gate stack of 2 nm HfO2 on 1.4 nm SiO2 with isolated Zr dopants in the HfO2 / VASP (PBEsol, Makov-Payne) / binding energy 0.000 eV / log10 of the threshold drift in mV -0.703 / log10 of the gate leakage in A/cm² -3.33 / log10 of the telegraph noise in µV 1.90